At the BLYP level, a Pb substitutional on Ga (next to 2 As and 2 Se) in AgAs2Ga3Se2 (space group P-4m2, #115) (on 1 of 12 sublattice sites) (remark: doubtful: it includes the strain energy of another functional's geometry) shows a substitution energy of 1.09 eV.
At the HSE06 level, V substituting for Al (next to 6 Al and 6 Co) in Co2Al5 (space group P63/mmc) (1 in 20) shows a substitution energy of 0.77 eV.
At the r2SCAN level, an Al substitutional on Cd (site 1 of 3) in Cd4S3Se (space group Pmn21, #31) (on 1 of 16 sublattice sites) shows a substitution energy of 0.14 eV.
According to AM05, a Sr substitutional on Ba in Ba3Cr2S6 (space group R-3c, #167) (on 1 of 12 sublattice sites) (remark: not the ground state; doubtful: it includes the strain energy of another functional's geometry) has a substitution energy of 0.20 eV.
According to r²SCAN+D3(BJ), Y substituting for Ba in BaCaO2 (space group Pnma) (1 in 8) (remark: doubtful: it includes the strain energy of another functional's geometry) has a substitution energy of 0.46 eV.
According to HSE06, an In substitutional on Ag (11-fold site) in Ag3Cu2La2 (space group C2/m, #12) (on 1 of 12 sublattice sites) has a substitution energy of -0.45 eV.
According to r2SCAN, a Nb substitutional on Hf in BiHf2NaO6 (space group C2/m, #12) (on 1 of 6 sublattice sites) (remark: doubtful) has a substitution energy of 2.59 eV.
At the rVV10 level, Te substituting for Se (site 5 of 5) in Sn4Ge4SSe7 (space group Pm) (1 in 14) shows a substitution energy of 0.41 eV.
According to PET-MAD-S 1.6 (machine-learned potential), Rb substituting for Cs in CsCaAt3 (space group P63/mmc) (1 in 6) has a substitution energy of 0.27 eV.
At the MS1 level, a Pd substitutional on Ag (site 2 of 3) in Ag3Cu5 (space group P4mm, #99) (on 1 of 12 sublattice sites) (remark: doubtful: it includes the strain energy of another functional's geometry) shows a substitution energy of -0.54 eV.
According to PBEsol+D3, a Zn substitutional on Ga (site 1 of 6) in Ga2STe (space group Cm, #8) (on 1 of 18 sublattice sites) (remark: doubtful: it includes the strain energy of another functional's geometry) has a substitution energy of 0.53 eV.
At the AM05 level, a Re substitutional on Zn in spinel zinc gallium oxide (space group Fd-3m, #227) (on 1 of 4 sublattice sites) (remark: doubtful: it includes the strain energy of another functional's geometry) shows a substitution energy of 7.19 eV.